At the r²SCAN+rVV10 level, an isolated slab with 6 metal-atom layers built from bulk P21/c ZrO2 in the (010) orientation (bare slab subjected to a biaxial strain of +3%) (remark: not checked against measurements) shows an in-plane polar displacement of cations relative to anions at the film centre (magnitude) of 0.102 angstrom.